Calculated properties

Ru(0001) (clean surface), reaction Ru(C6H6)(chd) → C12H13Ru* + H* (by C-H scission; Ru(C6H6)(chd) = (benzene)(1,3-cyclohexadiene)ruthenium) at a full inhibitor layer of aniline (bound by aniline → C6H6N* + ½ H2; 1.9 per nm²), less one molecule per cell,, 1.57 nm² supercell
functional: r²SCAN+rVV10
remark: an unconfirmed saddle
atoms-in-molecules (AIM) charge of the reacting Ru atom at the transition state: 0.09 e
atoms-in-molecules (AIM) charge of the reacting C atom at the transition state: -0.29 e
atoms-in-molecules (AIM) charge of the reacting H atom at the transition state: -0.04 e